harmonic transition-state theory on RPBE//rev-vdW-DF2 predicts that the reaction Rh(acac)(cod)* → Rh(cyclo[CH2CH2CHCHCH2CHCHCH])(acac)* + H* on Rh(211) precovered with 7.9 NH per nm² (1.78 nm² cell, acac: acetylacetonate, cod: 1,5-cyclooctadiene) (remark: the surface itself rearranges; any barrier to entering the layer is left out; may be too fast, as any rise to the separated fragments isn't counted) has a log10 of the reaction probability per collision from the gas (300 °C, if the layer doesn't block it) of -24.1.
harmonic transition-state theory on RPBE//rev-vdW-DF2 predicts that the reaction (CH3)2NNH2* → N(CH3)2* + NH2* on Ru(0001) precovered with 1.3 dmbd per nm² (1.59 nm² cell, dmbd: 2,3-dimethylbutadiene) (remark: any barrier to entering the layer is left out; may be too fast, as any rise to the separated fragments isn't counted) has a log10 of the reaction probability per collision from the gas (300 °C, if the layer doesn't block it) of -7.3.
harmonic transition-state theory on r²SCAN+rVV10//rev-vdW-DF2 gives CH$_{3}$CH$_{2}$OH* → CH$_{2}$CH$_{2}$OH* + H* on Mo(110) already carrying 3.6 × 10¹⁴ PF$_{3}$/cm² (surface cell area 1.12 nm²) (remark: the same calculation in rev-vdW-DF2 missed its lab check on clean surfaces' barriers; any barrier to entering the layer is left out) a log10 of the reaction probability per collision from the gas (300 °C, if the layer doesn't block it) of 0.0.